We ran DFT (PBEsol) on the (100) surface of Ag2AuVS4 (I-42m) (13.8 Å film) and found that its ionisation energy is 5.76 eV.
We ran HSE06 hybrid DFT on the (110) surface of Sr2ZnPAs (Cmc21) (8.2 Å thick film) and found that its ionisation energy is 3.34 eV.
When the (11-20) surface of Cs4HgP2 (R-3m) (6.1 Å film) is calculated with HSE06 hybrid DFT, the ionisation energy is 1.81 eV.
When the (001) surface of CsTl2NbTe4 (I-42m) (9.0 Å thick film) is calculated with r²SCAN+D3(BJ), the ionisation energy is 5.45 eV.
We ran HSE06 hybrid DFT on the (001) surface of AgNO3 (silver nitrate) (P21212) (20.4 Å thick film) and found that its ionisation energy is 7.63 eV.
We ran r²SCAN+D3(BJ) on the (010) surface of Mg5SSe4 (Immm) (5.4 Å film) and found that its ionisation energy is 5.72 eV.
When an ultrathin sheet of InGaTe2 (P3m1) (1 ML) is calculated with HLE17 (remark: doubtful), the ionisation energy is 6.57 eV.
When the (010) surface of CsLiPbSe2 (C2/m) (9.0 Å thick film) is calculated with r2SCAN meta-GGA, the ionisation energy is 3.72 eV.
We ran HSE06 hybrid DFT on the (10-10) surface of LaInO3 (P63/mmc) (13.2 Å film) and found that its ionisation energy is 6.26 eV.
When the (010) surface of BaAu2GeTe4 (I222) (7.9 Å film) is calculated with r2SCAN meta-GGA, the ionisation energy is 5.63 eV.
We ran SCAN on the (010) surface of B3PAsSb (Cm) (8.5 Å thick film) and found that its ionisation energy is 5.53 eV.
We ran DFT (PBEsol) on the (110) surface of AgAlO2 (I-42d) (5.2 Å film) and found that its ionisation energy is 5.97 eV.
When an ultrathin sheet of RhPoBr (C2/m) (2-layer) is calculated with r²SCAN+D3(BJ), the ionisation energy is 5.07 eV.
We ran r2SCAN meta-GGA on the (100) surface of CdHg4Se2Te3 (I-4m2) (6.8 Å film) and found that its ionisation energy is 5.19 eV.
When the (11-20) surface of ZnSnSbBi (R3m) (9.1 Å film) is calculated with r2SCAN meta-GGA, the ionisation energy is 4.41 eV.
We ran HSE12 on a (110) surface slab of Cs2In2As2S (thickness ≈ 12 Å, indices referred to the ordered cell, K substituted for the outermost Cs) and found that its ionisation energy is 4.26 eV.